First-principles data

DFT-HSE06 gives YAg$_5$ [F-43m] a theoretical band gap E$_g$ of 0.00 eV.
r2SCAN0 predicts that SrSnO$_3$ (strontium tin oxide) [R-3] has a theoretical band gap E$_g$ of 5.59 eV. In experiments on SrSnO3 (Pnma), the band gap is 3.93 eV.